First-principles data

We ran PBEsol on the HfOs3B(100) surface in Pm-3m and found that its specific surface energy is 3.22 J m-2.
When the CaMnZnP2(01-12) surface in P3m1 is calculated with r2SCAN, the specific surface energy is 0.89 J m-2.
We ran r2SCAN+rVV10 on the (01-18) surface of BiSbSe3 in R3m and found that its specific surface energy is 0.35 J m-2.
When the Ta3CoB3(130) surface in Cmcm is calculated with r2SCAN, the specific surface energy is 3.36 J m-2.
We ran r2SCAN on the CaMnBeP2(201) surface in P2_1/m and found that its specific surface energy is 0.63 J m-2.
We ran r2SCAN on the W3OsC2(0001) surface in P-6m2 and found that its specific surface energy is 3.09 J m-2.
We ran r2SCAN on the Si3N4(201) surface in Pnma (remark: may be polar) and found that its specific surface energy is 2.26 J m-2. When Si3N4 (phase not stated) is measured, the mean surface energy is 1.8 J/m² (clean powder surface).
When the (201) surface of CdTe in P42/mnm is calculated with r2SCAN+rVV10 (remark: perhaps lowered by a distortion), the specific surface energy is 0.33 J m-2.
We ran r2SCAN on the NaNiO2(01-11) surface in P3_121 and found that its specific surface energy is 0.89 J m-2.
When the (111) surface of LaMo2Al20 in Fd-3m is calculated with r2SCAN, the specific surface energy is 1.02 J m-2.
When the (102) surface of Zn9Be2Mn2As2Te10 in P42/nmc is calculated with r2SCAN+rVV10 (remark: may be polar), the specific surface energy is 0.60 J m-2.
When the TmFePd6(110) surface in Fm-3m is calculated with r2SCAN, the specific surface energy is 1.67 J m-2.
We ran r2SCAN+rVV10 on the Y8CoPd7Sb8(100) surface in F-43m (without spin polarization) and found that its specific surface energy is 1.30 J m-2.
When the TaMn(210) surface in Pm-3m (without spin polarization) is calculated with r2SCAN, the specific surface energy is 3.68 J m-2.
When the Li6MgI8(210) surface in Fm-3m is calculated with r2SCAN, the specific surface energy is 0.18 J m-2.
We ran r2SCAN on the Mn2Fe3Ge(10-13) surface in P6_3/mmc and found that its specific surface energy is 1.77 J m-2.